Computed values

Compound  Symmetry  System  Theory  Remark  Result
Se4 Sn1 Ti1  P3m1  Cr_Sn, 1 in 4  r2SCAN+rVV10  doubtful: the moment doesn't fit the electron count, so bands are partly filled on this k-mesh  total magnetization of the cell 2.448 Bohr magnetons; largest local spin magnetic moment μ_spin 2.829 Bohr magnetons
Fe1 H6 Sr2  Fm-3m  neutral V_H, 36-atom cell  r2SCAN+rVV10  -  total magnetization of the cell 1 Bohr magnetons; largest local spin magnetic moment μ_spin 0.541 Bohr magnetons
cubic barium tin oxide  -  vanadium replacing Sn, 25% V  SCAN  -  total magnetization of the cell 1 Bohr magnetons; largest local spin magnetic moment μ_spin 1.033 Bohr magnetons
Al6 As5 P1  P3m1  neutral V_Al (site 6 of 6), 48-atom cell  PW91  doubtful  total magnetization of the cell 1.055 Bohr magnetons
Ge3 N8 Si3  P31c  neutral V_N (next to 3 Si), 28-atom cell  r2SCAN  doubtful  total magnetization of the cell 1 Bohr magnetons
Hf1 O8 Si2 Zr1  I-4m2  Al_Si (site 2 of 2), 1 in 6  LDA  doubtful  total magnetization of the cell 0.002 Bohr magnetons; largest local spin magnetic moment μ_spin 0.000 Bohr magnetons
Mn1 Rb1 Sb1  P4/nmm  vanadium replacing Mn, under -1.5% of biaxial strain in the (001) plane (on the ordered crystal's own axes), 1 in 8  PBEsol  -  total magnetization of the cell 2 Bohr magnetons; largest local spin magnetic moment μ_spin 3.722 Bohr magnetons
MnSnO3  R3c  Bi substituting for Sn, 1 in 8  PW91  -  total magnetization of the cell 0.984 Bohr magnetons; largest local spin magnetic moment μ_spin 4.300 Bohr magnetons
TiSiO4  P2  Sb substituting for Si (site 2 of 2), 1 in 6  PBEsol  -  total magnetization of the cell 1 Bohr magnetons; largest local spin magnetic moment μ_spin 0.214 Bohr magnetons
LiAgTa2O6  R3  neutral Ag vacancy, 40-atom cell  PBEsol  -  total magnetization of the cell 1.001 Bohr magnetons; largest local spin magnetic moment μ_spin 0.159 Bohr magnetons
tetragonal sodium tantalum oxide  -  neutral V_Na, 30-atom cell  LDA  doubtful  total magnetization of the cell 0.186 Bohr magnetons; largest local spin magnetic moment μ_spin 0.016 Bohr magnetons
α-gadolinium metaborate  -  Y_Gd, 1 in 4  PBEsol  -  total magnetization of the cell 21 Bohr magnetons; largest local spin magnetic moment μ_spin 6.796 Bohr magnetons
Cs2LiInCl4  P4mm  Se substituting for Cl (next to 1 Li), 1 in 16  SCAN  -  total magnetization of the cell 1 Bohr magnetons; largest local spin magnetic moment μ_spin 0.525 Bohr magnetons
ReO3-type tungstic oxide  -  neutral H_i, 32-atom cell  PBEsol  -  total magnetization of the cell 0.973 Bohr magnetons; largest local spin magnetic moment μ_spin 0.772 Bohr magnetons
Al1 Ga1 O3  P-1  Pb_Al, 1 in 6  PBEsol  doubtful  total magnetization of the cell 0.955 Bohr magnetons
Ge5 Si1  Cm  neutral V_Ge (next to 2 Ge and 2 Si), 30-atom cell  HSE06  doubtful  total magnetization of the cell 0.251 Bohr magnetons; largest local spin magnetic moment μ_spin 0.057 Bohr magnetons